Simulation summary

Al2Hf6Pt in P-62m, no. 189, after r2SCAN structural relaxation by HSE06 + Boltzmann transport with a constant mean free path (remark: the same calculation in r2SCAN missed its lab check; so anisotropic that a polycrystal's value can lie far from the mean) => apparent carrier density from the size of the mean Hall coefficient at 295 K 1.58 ×10²² cm⁻³, Hall mobility at 295 K per nm of mean free path 2.67 cm²/(V s)
4H-silicon carbide in P6_3mc, no. 186, interstitial Cu (Cu_i), polytype 4H, defect charge +1, defect conc. 1E20/cm3, excl. free-carrier scattering by HSE06 (partly with r2SCAN force constants) + T-matrix and Boltzmann transport (remark: the same calculation in r2SCAN missed its lab check on dopants that give free carriers; the defect's scattering is probably a little low; from a small supercell, whose images affect the defect strongly) => mean phonon-defect scattering rate (2 THz) 0.60 ns⁻¹, mean phonon-defect scattering rate (3 THz) 5.4 ns⁻¹, mean phonon-defect scattering rate (4 THz) 57 ns⁻¹, mean phonon-defect scattering rate (6 THz) 150 ns⁻¹, mean phonon-defect scattering rate (8 THz) 63 ns⁻¹, mean phonon-defect scattering rate (12 THz) 81 ns⁻¹
4H-SiC:Al (P63mc, [Al] = 3.0×10²¹ cm⁻³, 6.25% of C sites), neutral dopant in a periodic supercell, hexagonal site with 4 Si neighbors, undoped r2SCAN lattice parameters, 3m site symmetry, without SOC by TASK on r2SCAN geometries (remark: not checked against measurements; another form is close in energy, and other methods may prefer it) => shift of the valence band edge on doping (aligned at the host's cores) -0.278 eV, spectral weight kept by the valence band edge 70 %, share of the valence band edge on Al 0.3 %, spin splitting of the valence band edge (minority minus majority) 0.008 eV
low-density a-InGaZnO4 (ρ = 5.53 g/cm³), In atom (bonded to 5 O; 3.27 Å from the defect) at an O vacancy (charge 0; the missing O was bonded to 2 In and 2 Ga; nearest metals Ga at 1.7 Å, In at 1.8 Å, In at 2.4 Å, Ga at 2.5 Å and In at 3.3 Å) by r²SCAN (remark: not checked against measurements; a learned potential made the glass; with the core hole its sign may differ) => initial-state In 1s binding-energy shift (relative to its element's mean in the defect-free film) -0.01 eV, initial-state In 1s binding-energy shift (relative to the same atom without the defect) 0.05 eV
half-monolayer (2×1) phase of O in triply coordinated sites on Mo(110), C atom (in C3H9Si; bonded to 3 H and Si; one of 3 alike) of the adsorbed product of the step SiMe3(NMe2) → SiMe3* + NMe2*, areal coverage of 0.89 per square nanometer by r2SCAN+rVV10 (remark: the product may have lower forms) => bond length C-H 1.09 Å, bond length C-Si 1.86 Å, height above the adsorbate-free surface's top heavy atom 2.7 Å
methylated amorphous SiO2 (a model of SiOCH), with 2.8 Si-CH3 and 1.4 OH per nm², (1-ethyl-1,4-cyclohexadiene)(ethylbenzene)ruthenium adsorbed on a full inhibitor layer of (dimethylamino)trimethylsilane (bound by SiMe3(NMe2) + H* → SiC3H9* + C2H7N; 0.7 per nm²), 1.45 nm² cell by HSE06-D3(BJ)//r2SCAN+rVV10 (remark: not checked against measurements; crowded by its periodic images; one patch of a glass that a learned potential made; the slab may have a lower form) => molecular adsorption energy (negative if bound) -0.92 eV
threefold-coordinated Si atom with one dangling bond and three O neighbours, near the interface between SiO2 and Si(111), 4.8 Å into the amorphous SiO2 from interface 2, total charge 0, reaction: Si• + H2 → Si-H + H by HISS (remark: one path at one site in one model; the same calculation in HSE06 missed its lab check) => forward barrier 0.38 eV, reverse barrier 0.32 eV, reaction energy (final less initial state) 0.07 eV
structurally rearranged NH2- and NH-functionalized amorphous Si3N4 that has adsorbed 5.2 HCl molecules per square nanometer, cell area 1.16 nm² by r2SCAN+rVV10 (remark: a rebuilt layer, which a real surface needn't reach; one patch of a glass that a learned potential made) => number of broken back bonds in the cell 6
cleavage of iodine from surface-bound SiFI, with SiF and I both staying adsorbed, on NiSi2(111) terminated by silicon by r2SCAN+rVV10//rev-vdW-DF2 (remark: not checked against measurements) => reaction energy (each species adsorbed separately) -0.20 eV
Si(111) with a monolayer of H (one on each outermost Si atom), etch step (*Si)GeH3 + HF(g) + H2O(g) → *SiH + GeH3F(g) + H2O(g) (HF breaking the last Ge-Si back bond, with H2O as the proton's relay), in-plane cell area of 1.15 nm² by HSE06-D3(BJ)//r2SCAN+rVV10 with a CCSD(T) cluster correction (remark: r2SCAN+rVV10 missed its lab check on barriers; the saddle covers only part of the step) => activation barrier (from the adsorbed state) 2.19 eV, transition-state energy (relative to the separated reactants) 1.60 eV, reverse barrier (from the adsorbed products) 2.01 eV
AlSc in Pm-3m, no. 221, migration of the F interstitial by RPBE on rescaled r2SCAN geometries (remark: not checked against measurements) => migration barrier for diffusion in three dimensions (without zero-point energy) 0.86 eV, migration barrier for diffusion in three dimensions (with zero-point energy from r2SCAN) 0.87 eV
Mn at the Σ13 (510)[001] STGB in fcc Cu, substitutional at a Cu site 2.2 Å from the GB plane, one solute per 0.98 nm² by r²SCAN (remark: this method missed its lab check) => segregation energy from a substitutional site in bulk Cu (negative if bound) -0.06 eV